DFT results

rev-vdW-DF2 run on one substitutional Al at a first-layer N site on TiN(100), off-site relaxation of Al (remark: this method missed its lab check on pure metals; reference state: run without spin, though it may be magnetic) finished: segregation energy (from the like site 4.3 Å deep, negative if this site is favored) = -5.22 eV
DFT-r2SCAN run on amorphous indium gallium zinc oxide with an atomic ratio of In:Ga:Zn = 10:1:1, In atom (bonded to 6 O; 3.17 Å from the defect) at interstitial H (charge +1; as a hydroxyl; nearest metals In at 2.7 Å, In at 2.7 Å, In at 2.7 Å, In at 3.2 Å and In at 3.2 Å) (remark: not checked against measurements; a learned potential made the glass; the structure isn't a minimum in HSE06; without the cell's charged background, about 0.2 eV higher per unit of positive charge; with the core hole its sign may differ) finished: initial-state In 1s binding-energy shift (relative to its element's mean in the defect-free film) = -0.04 eV, initial-state In 1s binding-energy shift (relative to the same atom without the defect) = 0.12 eV